the (001) RhNbO4 surface (P2/c, monoclinic) (10.2 Å thick layer) was studied in HISS, where its electron affinity equals 4.82 eV.